First-principles data

formula; symmetry; theory; result
Rh4Si3As; Cmc21; r²SCAN, from the Fermi surface; mean plasma frequency 3.13 eV
Ca2Tm5S8; I4/mmm; r2SCAN; reflectivity difference ΔR between polarisations at λ = 555 nm 2 points
CaMgMn2O4; Pc; r2SCAN; "maximum longitudinal piezoelectric strain coefficient 31.9 pC/N; highest longitudinal piezoelectric stress constant 1.39 C m⁻²; maximum effective transverse piezoelectric coefficient e31,f 1.64 C m⁻²; hydrostatic charge constant (dh) 3.3 pC/N; largest shear piezoelectric strain constant 38.7 pC/N"
Zr3OS5; Cm; r²SCAN+rVV10; "D_calc 3.81 g/cm^3; signed distance to the hull of all other phases (positive above) 91 meV/atom; cohesive energy per atom 6.07 eV atom⁻¹"
Na2AlGeO3N; Pmn21; r2SCAN; average electron effective mass 0.37 m₀
dimolybdenum trioxide (Mo2O3); P6322; r²SCAN+U; magnetic moment per atom 0.00 μB/atom
Li3MgCu2GaSi; P-4m2; r2SCAN; volume 13.3 A^3/atom
Mg8Ni3Mn2O13; P-1; r²SCAN+U; magnetic moment per atom 0.00 μB/atom